First-principles data

crystal  space group  case  functional  result
CrTlC2O6  R-3  neutral O vacancy, 30-atom cell  HSE06  calculated widest gap near the Fermi level 3.659 eV; calculated gap between filled and empty levels 3.659 eV; net spin moment of the cell 9 μB; largest spin moment on one atom 2.688 μB
Ra2TeF2  I4/mmm  -  HSE06  calculated widest gap near the Fermi level 3.307 eV; calculated gap between filled and empty levels 3.307 eV